Calculated properties

compound & space group & theory & result \\
\hline
triclinic thallium cobalt fluoride TlCoF$_6$ & P$\bar{1}$ & r2SCAN+U & largest atom-resolved magnetic moment 3.13 μB; saturation magnetisation μ_0M_s 0.00 T; E(lowest non-FM order) − E(FM) -7 meV per magnetic atom \\
triclinic LuMoO$_4$(OH) & P$\bar{1}$ & DD-r2SCANH with spin-orbit coupling & computed bandgap 5.95 eV \\